{"formula": "ZnTe (zinc telluride)", "sg": "P4/nmm", "xc": "r2SCAN+rVV10", "net moment [μB/atom]": 0.00}